Calculated properties

formula & case & functional & remark & result \\
\hline
C diffusion along the coincidence interface of Ru(0001) with two sheets of graphene & 13:16 coincidence cell, 13.9° rotation, graphene strained -1% and -1% & r2SCAN+rVV10 & the same calculation in r2SCAN missed its lab check; an idealized interface & energy barrier for interstitial carbon migration parallel to [2-1-10] 1.10 eV; energy barrier for interstitial carbon migration parallel to [01-10] 1.10 eV \\
grain-boundary diffusion of C in the Σ9 (114)[1-10] symmetric tilt boundary of bcc Mo & - & DFT (r2SCAN) & this method missed its lab check & energy barrier for interstitial carbon migration parallel to [1-10] 1.65 eV; energy barrier for interstitial carbon migration parallel to [22-1] 3.46 eV \\
C transport along the (10-13)/[1-210] symmetric tilt grain boundary in hexagonal close-packed Ru & - & RPBE & the same calculation in r2SCAN missed its lab check & energy barrier for interstitial carbon migration parallel to [1-210] 1.51 eV; energy barrier for interstitial carbon migration parallel to [30-3-2] 2.37 eV \\
C diffusion along the coincidence interface of Cu(111) with Mo(110) & matched at 10:8 surface cells, rotated by 5.3°, Mo strained by 0.3% and -1.7% & DFT-PBEsol & the same calculation in r2SCAN missed its lab check; an idealized interface & energy barrier for interstitial carbon migration parallel to [-101] 1.14 eV; energy barrier for interstitial carbon migration parallel to [1-21] 1.46 eV \\